Simulation summary

Ru_i in amorphous Si2N2O, charge +1, Fermi level at mid-gap, mean over cells' lowest sites
functional: DD-PBE0 on r2SCAN geometries
remark: not checked against measurements; a learned potential made the glass; the guest binds to a flaw of the glass in some cells; the glass settled further in some cells
dissolution energy with respect to a free Ru atom: -2.14 eV

amorphous SiO2 with one OH group to six Si (modelled as Si36O75H6), one HF molecule, at one cell's lowest site, centred 2.06 Å from the nearest atom of the undisturbed glass, closest contact H to O 1.59 Å
functional: rev-vdW-DF2 on r2SCAN+rVV10 geometries
remark: not checked against measurements; the glass is a bond-switching model
solution energy E_sol (gas-phase reference, negative = bound): -0.61 eV

Ni2Si in Pnma, interstitial O, most stable site, O next to 2 Si and 4 Ni, O taken from O2 gas
functional: r2SCAN+rVV10 on rescaled r2SCAN geometries
remark: not checked against measurements
energy of solution ΔE_sol (ZPE not included): -0.01 eV
dissolution energy with r2SCAN zero-point correction: 0.00 eV

V in Im-3m, H trapped at a vacancy, H next to 5 V, including the vacancy's formation, H taken from H2 gas
functional: RPBE on rescaled r2SCAN geometries
remark: not checked against measurements; run without spin, though r2SCAN would give the crystal moments
energy of solution ΔE_sol (ZPE not included): 1.81 eV
dissolution energy with r2SCAN zero-point correction: 1.87 eV

amorphous sp²-BN, one Ne atom, at one cell's lowest site, centred 3.11 Å from the nearest atom of the undisturbed glass, closest contact Ne to B 3.11 Å
functional: rev-vdW-DF2 on r2SCAN+rVV10 geometries
remark: not checked against measurements; the glass is a bond-switching model
solution energy E_sol (gas-phase reference, negative = bound): -0.15 eV

Ca_i in amorphous SiO2, charge +1, Fermi level at mid-gap, mean over cells' lowest sites
functional: DD-PBE0 on r2SCAN geometries
remark: not checked against measurements; a learned potential made the glass
dissolution energy with respect to a free Ca atom: -3.05 eV

Ni3Al in Pm-3m, interstitial H, most stable site, H next to 6 Ni, H taken from H2 gas
functional: RPBE on rescaled r2SCAN geometries
remark: not checked against measurements; run without spin, though r2SCAN would give the crystal moments
energy of solution ΔE_sol (ZPE not included): -0.28 eV
dissolution energy with r2SCAN zero-point correction: -0.26 eV

amorphous-phase SiO2, one Ne atom, at one cell's lowest site, centred 3.02 Å from the nearest atom of the undisturbed glass, closest contact Ne to O 3.04 Å
functional: r2SCAN+rVV10
remark: not checked against measurements; a learned potential made the glass
solution energy E_sol (gas-phase reference, negative = bound): -0.16 eV
ZPE term in the dissolution energy: 0.01 eV

NiSi (nickel monosilicide) in Pnma, silicon-site copper (Cu_Si)
functional: optB86b-vdW on r2SCAN geometries
remark: not checked against measurements
heat of solution of copper (references: bulk Cu and bulk Si): 1.00 eV

Tl_i in amorphous InGaZnO4, charge +3, Fermi level at mid-gap, mean over cells' lowest sites
functional: r2SCAN meta-GGA
remark: not checked against measurements; a learned potential made the glass
formation energy in the Tl-rich limit (bulk Tl reference): -0.42 eV
dissolution energy with respect to a free Tl atom: -2.50 eV

an extra Al atom in amorphous SiOₓ with x = 1.75, charge +1, Fermi level at mid-gap, mean over cells' lowest sites
functional: PBEsol on r2SCAN geometries
remark: not checked against measurements; the glass is a bond-switching model
formation energy in the Al-rich limit (bulk Al reference): 1.60 eV
dissolution energy with respect to a free Al atom: -2.21 eV

W_i in amorphous Ni50Ta50, relaxed from the largest voids, mean over sites
functional: RPBE on r2SCAN geometries
remark: not checked against measurements; a learned potential made the glass
formation energy in the W-rich limit (bulk W reference): 1.19 eV
insertion energy at the transition state of the easiest hop, with respect to bulk W: 2.54 eV

Zn_i in amorphous SiO2, charge +2, Fermi level at mid-gap, mean over cells' lowest sites
functional: HSE06 on r2SCAN geometries
remark: not checked against measurements; a learned potential made the glass
dissolution energy with respect to a free Zn atom: 1.14 eV

Rh (rhodium) in Fm-3m, nitrogen at an interstitial site (N_i), most stable site, N next to 6 Rh, N taken from NH3 with release of H2
functional: RPBE on rescaled r2SCAN geometries
remark: the same calculation in r2SCAN missed its lab check on heats of solution
energy of solution ΔE_sol (ZPE not included): 2.76 eV
dissolution energy with r2SCAN zero-point correction: 2.35 eV

Ta2C (tantalum hemicarbide) in P-3m1, carbon-site ruthenium (Ru_C), rich limits set by the pure elements or spontaneous vacancies, ignoring other compounds
functional: RPBE on r2SCAN geometries
remark: not checked against measurements
heat of solution of bulk ruthenium at the Ta-rich limit: 4.79 eV
heat of solution of bulk ruthenium at the C-rich limit: 6.78 eV

porous organosilicate glass (SiCOH) with two methyl groups to three Si (modelled as Si27C18O45H54), one Xe atom, at one cell's lowest site, centred 3.23 Å from the nearest atom of the undisturbed glass, closest contact Xe to H 3.27 Å
functional: r2SCAN+rVV10
remark: not checked against measurements; the glass is a bond-switching model
solution energy E_sol (gas-phase reference, negative = bound): -0.25 eV
ZPE term in the dissolution energy: 0.00 eV

ZrB2 (zirconium diboride) in P6/mmm, boron-site ruthenium (Ru_B), rich limits set by the pure elements or spontaneous vacancies, ignoring other compounds
functional: r2SCAN meta-GGA
remark: not checked against measurements; may not be converged with the cell's size
heat of solution of bulk ruthenium at the Zr-rich limit: 4.07 eV
heat of solution of bulk ruthenium at the B-rich limit: 5.67 eV

HfN (hafnium nitride) in Fm-3m, hafnium-site aluminum (Al_Hf)
functional: r2SCAN meta-GGA
remark: not checked against measurements
heat of solution of aluminum (references: bulk Al and bulk Hf): 2.10 eV

In_i in amorphous Si4O5N2, charge +2, Fermi level at mid-gap, mean over cells' lowest sites
functional: r2SCAN meta-GGA
remark: not checked against measurements; a learned potential made the glass
formation energy in the In-rich limit (bulk In reference): 2.91 eV
dissolution energy with respect to a free In atom: 0.52 eV

an extra Sn atom in organosilicate glass (SiCOH) with two methyl groups to three Si, charge 0, mean over cells' lowest sites
functional: DD-PBE0 on r2SCAN geometries
remark: not checked against measurements; the glass is a bond-switching model
dissolution energy with respect to a free Sn atom: -0.71 eV

WN (tungsten mononitride) in Pm-3m, nitrogen-site cobalt (Co_N)
functional: PBEsol on r2SCAN geometries
remark: not checked against measurements
Co impurity formation energy, referenced to bulk Co and N2: 2.98 eV

amorphous-phase Sc2O3, one H2O molecule, at one cell's lowest site, centred 1.94 Å from the nearest atom of the undisturbed glass, closest contact H to O 1.34 Å
functional: r2SCAN+rVV10
remark: not checked against measurements; a learned potential made the glass; for the intact gas, which may also react with the glass
solution energy E_sol (gas-phase reference, negative = bound): -0.18 eV
ZPE term in the dissolution energy: 0.09 eV

CH2-bridged OSG (SiCOH) with CH2 at 25% of the bridging sites (modeled as Si32C16O48H32), one NO molecule, at one cell's lowest site, centred 2.59 Å from the nearest atom of the undisturbed glass, closest contact O to H 2.57 Å
functional: r2SCAN+rVV10
remark: not checked against measurements; the glass is a bond-switching model; the search can miss sites where the gas takes an electron or reacts; a lower site may be missing
solution energy E_sol (gas-phase reference, negative = bound): -0.32 eV
ZPE term in the dissolution energy: 0.02 eV

Be_i in amorphous SiO2, charge 0, mean over cells' lowest sites
functional: HSE06 on r2SCAN geometries
remark: not checked against measurements; a learned potential made the glass
dissolution energy with respect to a free Be atom: -3.42 eV

NiAl (nickel monoaluminide) in Pm-3m, nickel-site cobalt (Co_Ni)
functional: optB86b-vdW on r2SCAN geometries
remark: not checked against measurements
heat of solution of cobalt (references: bulk Co and bulk Ni): 0.21 eV

TiAl3 (titanium trialuminide) in I4/mmm, titanium-site tin (Sn_Ti), rich limits set by the pure elements or spontaneous vacancies, ignoring other compounds
functional: PBEsol on r2SCAN geometries
remark: not checked against measurements
heat of solution of bulk tin at the Ti-rich limit: 3.04 eV
heat of solution of bulk tin at the Al-rich limit: 1.43 eV

TaC (tantalum carbide) in Fm-3m, tantalum-site copper (Cu_Ta)
functional: PBEsol on r2SCAN geometries
remark: not checked against measurements
heat of solution of copper (references: bulk Cu and bulk Ta): 4.30 eV

RuAl (ruthenium aluminide) in Pm-3m, aluminum-site magnesium (Mg_Al), rich limits set by the pure elements or spontaneous vacancies, ignoring other compounds
functional: r2SCAN meta-GGA
remark: not checked against measurements
heat of solution of bulk magnesium at the Ru-rich limit: 0.52 eV
heat of solution of bulk magnesium at the Al-rich limit: 1.94 eV

W2C in P-31m, Cu on W's site, rich limits set by the pure elements or spontaneous vacancies, ignoring other compounds
functional: RPBE on r2SCAN geometries
remark: not checked against measurements
heat of solution of bulk copper at the W-rich limit: 1.12 eV
heat of solution of bulk copper at the C-rich limit: 1.07 eV

Al3Sc (scandium trialuminide) in Pm-3m, scandium-site niobium (Nb_Sc)
functional: r2SCAN meta-GGA
remark: not checked against measurements
heat of solution of niobium (references: bulk Nb and bulk Sc): 0.62 eV

a-C:H network whose H atomic fraction is 36% (represented by C96H54), one Kr atom, at one cell's lowest site, centred 2.34 Å from the nearest atom of the undisturbed glass, closest contact Kr to H 2.44 Å
functional: rev-vdW-DF2 on r2SCAN+rVV10 geometries
remark: not checked against measurements; the glass is a bond-switching model
solution energy E_sol (gas-phase reference, negative = bound): 0.63 eV

Ta2N (ditantalum nitride) in P-31m, silver at an interstitial site (Ag_i)
functional: PBEsol on r2SCAN geometries
remark: not checked against measurements
Ag defect formation energy (reference: elemental bulk Ag): 7.73 eV